First-principles data

Compound; Space group; Case; Method; Mean atomic volume [Å3/atom]
InBPSb; #160; -1.5% biaxial strain in the (0001) plane; PET-OMat-S (machine-learned potential); 21.8